With PET-MAD-S 1.6 (machine-learned potential), we obtain for ordered InP0.5As0.5 [P-3m1] (P-3m1-type order, 25% pairs of dissimilar atoms) an E_rel (reference: P-3m1 ordering, 12% unlike pairs) of -0.167 meV per atom.